First-principles data

tetragonal tungsten silicide, electron transport / r²SCAN+SOC (remark: The undoped crystal's own electrons and holes change the coefficient by 10 μV/K or more up to 10²¹ per cm³ at 300 K, up to 10²¹ at 600 K and up to 10²¹ at 900 K, and the second set's often at heavier doping and lower temperature too. Those values hang on the overlap, and on giving electrons and holes the same relaxation time. HSE06 gives these bands no gap) / highest power factor over relaxation time (300 K) 0.023 ×10¹⁰ W/(m K² s) / highest power factor over relaxation time (600 K) 0.23 ×10¹⁰ W/(m K² s) / highest power factor over relaxation time (900 K) 1.4 ×10¹⁰ W/(m K² s)
HoP5 (P21/m), at 300 K / r2SCAN meta-GGA / frequency below which heat is carried (50%) 51 cm-1 / frequency below which heat is carried (90%) 135 cm-1
orthorhombic Cu2HgSnSe2S2 (Fmm2), absolute temperature 300 K / r2SCAN meta-GGA / frequency below which heat is carried (50%) 23 cm-1 / frequency below which heat is carried (90%) 83 cm-1
orthorhombic BaCaAl4O8 (Imm2) / r2SCAN meta-GGA / strongest infrared line 793 cm-1 / strongest infrared line's intensity 1043 km/mol / total infrared intensity 8674 km/mol / highest polar longitudinal frequency 953 cm-1
C16H14K2N6O5 (C2), holes / HSE06+SOC (remark: The holes are so heavy that they may hop rather than move in bands, which the calculation assumes) / Seebeck coefficient at 300 K (doping 1e+18 per cm³) 714 μV/K / Seebeck coefficient at 300 K (doping 1e+19 per cm³) 516 μV/K / Seebeck coefficient at 300 K (doping 1e+20 per cm³) 317 μV/K / Seebeck coefficient at 300 K (doping 1e+21 per cm³) 119 μV/K
α-quartz germanium oxide, hole transport / r²SCAN+SOC (remark: The holes are so heavy that they may hop rather than move in bands, which the calculation assumes) / Seebeck coefficient at 900 K (doping 1e+18 per cm³) 917 μV/K / Seebeck coefficient at 900 K (doping 1e+19 per cm³) 719 μV/K / Seebeck coefficient at 900 K (doping 1e+20 per cm³) 520 μV/K / Seebeck coefficient at 900 K (doping 1e+21 per cm³) 322 μV/K
tetragonal ZrTiN2 (P4/mmm) / r2SCAN meta-GGA / resistivity at 300 K (a) 27 μΩ cm / resistivity at 300 K (c) 22 μΩ cm
Y3Ru4Si12 (Cmce) / DFT (PBEsol) / plasma energy (a) 1.8 eV / plasma energy (b) 2.0 eV / plasma energy (c) 2.0 eV